Calculated properties

* clean TiN(100) slab, In atom (bonded to 3 C, and to N of the surface) of intact adsorbed InMe3, coverage 0.86 per nm²: PBEsol ΔSCF on r²SCAN+rVV10 geometries (remark: not checked against measurements; the hole is probably overscreened in this small cell) core-level In 3d5/2 binding-energy shift (relative to In bonded to 3 C in gaseous InMe3, after adding the adsorbate-free surface's work function) -2.74 eV
* gas-phase reaction CH3N(CH3)CH2CH2NCH2 → HN(CH3)2 + CH2CHNCH2: transition-state theory on ωB97M-V//PBE0-D3(BJ) with Lindemann falloff (remark: this method missed its lab check on main-group rates) log10 of the rate constant in s⁻¹ at 300 °C in 100 Pa of N2 -7.8
* low-density non-crystalline InGaZnO4 (mass density 5.53 g/cm³), In atom (bonded to 5 O at 2.05 to 2.29 Å), defect-free, quenched sample 5: LAK on r²SCAN geometries (remark: such values missed their lab check, which had only other elements; a learned potential made the glass) ¹¹⁵In quadrupole coupling C_Q (eQV_zz/h) -247 MHz
* atomic H adsorbed on α-quartz SiO2(0001) with 9.7 geminal silanols per nm², coverage 0.70 per nm²: rev-vdW-DF2//r²SCAN+rVV10 (remark: the same calculation in r2SCAN+rVV10 missed its lab check) adsorption energy (negative if bound) -0.07 eV, E_ads (vs. ½ H2) 2.36 eV
* single I-for-Ti substitution 5.1 Å under the mixed Si–Ti termination of Ti5Si3(0001), I relaxes off the site: RPBE on rescaled rev-vdW-DF2 geometries (remark: the same calculation in rev-vdW-DF2 missed its lab check on pure metals; a whole plane shifted sideways, so it may depend on the slab's size) I_Ti defect formation energy with chemical potentials fixed by gas-phase HI minus ½ H2 for I and the elemental solid for Ti 4.07 eV
* (100) face of face-centered cubic iridium with a periodic array of oxygen adatoms (one per primitive surface mesh), primitive surface cell: r2SCAN (remark: the layer's order was imposed) mean Ir-O nearest-neighbour distance for bonds between added atoms and the substrate 1.92 Å
* covellite copper(II) sulphide in P63/mmc, r2SCAN structure: PBEsol + Boltzmann transport with a constant mean free path (remark: the same calculation in r2SCAN missed its lab check; so anisotropic that a polycrystal's value can lie far from the mean) weak-field ordinary Hall coefficient at 295 K with the magnetic field along the a axis 3.93 ×10⁻¹⁰ m³/C, ordinary part of the weak-field Hall coefficient at 295 K for H//c (R_H < 0 if electron-like) 6.53 ×10⁻¹⁰ m³/C, direction-averaged ordinary low-field Hall coefficient R_H at 295 K (negative for electrons) 4.80 ×10⁻¹⁰ m³/C
* second transition state in the aqueous cleavage of the Si-Si bond of SiF-Si across the dimer of a nine-atom cage cut from Si(100) and capped with H (a cluster model of silicon) by OH⁻, 3 further explicit waters, etchant at 1 mol/L, associative path; at this point: Si-Si breaks: ωB97M-V/SMD//B3LYP-D4 Wiberg bond index of the Si–Si bond to the leaving group 0.27, IAO-derived charge of the silicon center 1.02 e, leaving-silicon IAO charge -0.37 e
* unmodified Cu2O (111) surface, ordered monolayer of the carboxylic acid C5H10O2 (R-COOH → RCOO* + H*, R = butyl, H* on a surface anion), 3.23 molecules per nm², 1 per cell: optB88-vdW on rev-vdW-DF2 geometries (remark: this kind of calculation missed its lab check; such changes were mostly too negative; a non-stoichiometric surface may be more stable; includes a rearrangement of the surface) work function change upon coating (vacuum level shift, no band bending) -0.74 eV
* adsorbate-free Mo (110) facet, C atom (bonded to 3 H and Si, and to Mo of the surface; one of 2 alike) of intact adsorbed SiMe3(NHSiMe3), coverage 0.89 per nm²: r²SCAN ΔSCF on r²SCAN+rVV10 geometries (remark: not checked against measurements) core-level C 1s binding-energy shift (relative to C bonded to 3 H and Si in gaseous SiMe3(NHSiMe3), after adding the adsorbate-free surface's work function) -0.94 eV, initial-state part of the C 1s shift (relative to C bonded to 3 H and Si in gaseous SiMe3(NHSiMe3), after adding the adsorbate-free surface's work function) 1.84 eV, final-state (screening) part of the C 1s shift (relative to C bonded to 3 H and Si in gaseous SiMe3(NHSiMe3), after adding the adsorbate-free surface's work function) -2.78 eV
* gaseous Zr(CH2SiMe3)Cl3, name: trichloro(trimethylsilylmethyl)zirconium: ωB97M-V without VV10//ωB97X-D3(BJ) μ 2.19 D
* free-standing (110) slab of polar orthorhombic (Pca21) HfO2 with 10 cation layers, polar axis c, bare: r²SCAN+rVV10 (remark: not checked against measurements; the k-mesh can miss a band edge) average ionization potential of the two surfaces 5.85 eV, average electron affinity (EA) of the top and bottom surfaces 1.60 eV, theoretical electronic band gap (counting any surface states) 4.25 eV